DFT results

1. Zr5In3 in Cmmm, Mg_In center (next to 4 In and 8 Zr), 8.33% Mg-doped: DFT (r2SCAN) DOS near EF (about ±0.4 eV) 0.879 states/eV per atom
2. InGa5Al2N8 in P-4m2, Si_N center (next to 1 Al and 3 Ga), 1 out of 16: PBE0 calculated largest energy gap near the Fermi level 1.655 eV, calculated HOMO-LUMO gap 1.655 eV, total magnetic moment per cell 1 μ_B, maximum atom-resolved spin moment 0.230 μ_B
3. FeNb2S6 in C2/m: SOGGA total magnetic moment per atom 0.23 μB/atom
4. Ca8As5S in I-4, Sn substituting for As (site 2 of 2), 1 in 10: DFT-LDA DOS near EF (about ±0.4 eV) 0.143 states/eV per atom
5. Y2InN in Cmcm, (110) surface, d_slab = 10.3 Å: DFT-LDA DOS near EF (about ±0.2 eV) 0.654 states/eV per atom
6. NaCrF6 in Fm-3m, (001) surface, d_slab = 8.1 Å: r2SCAN-L maximum atom-resolved spin moment 0.935 μ_B
7. MgHg4SeTe4 in Imm2, (100) surface, d_slab = 4.6 Å: hybrid DFT (HSE06) E_vac − E_VBM 5.52 eV
8. In3AsS3 in Cm, (010) surface, d_slab = 8.1 Å: hybrid DFT (HSE06) E_vac − E_VBM 6.53 eV
9. ordered Bi2S0.5Te2.5 in P1, Cd_Bi center (site 4 of 4), 1 out of 12: r2SCAN+D3(BJ) substitution energy E_sub 0.35 eV
10. HfTa2NbN4 in P3m1, (11-20) surface, d_slab = 7.5 Å: DFT (PBEsol) surface energy 2.83 J m⁻²
11. Pt3Ag5 in R-3m, neutral Vac_Ag center (site 3 of 3), 32-atom supercell: vdW-DF2 DOS near EF (about ±0.4 eV) 0.421 states/eV per atom
12. Hf3Rh3Ni2B in P-62m: BEEF-vdW DOS near EF (about ±0.4 eV) 0.459 states/eV per atom